Calculations on a vanadium-on-Si substitution in 4H-SiC [P6_3mc] (4H, Si(k) site, charge state -1, 2 unpaired electrons) with HSE06 (partly with r2SCAN force constants) + T-matrix (remark: not checked against measurements; the defect's scattering is probably a little low; a charged defect's resonance can depend on the cell's size; leaves out scattering by the defect's spin or reorientation; from a small supercell, whose images affect the defect strongly) yield a lowest resonant phonon-scattering frequency (sharp or broad, from the scattering phase shifts) of 5.4 THz.